First-principles data

We ran DFT (PBEsol) on orthorhombic IrNiPd4 (Amm2) (-1.5% (001) biaxial strain) and found that its volume is 13.7 Å³ per atom.

When VPd3 (Fmmm) (+2% biaxial strain in the (001) plane) is calculated with TPSS, the density of states within about 0.4 eV of the Fermi level is 0.857 states/eV per atom and the largest spin moment on one atom is 0.992 μB.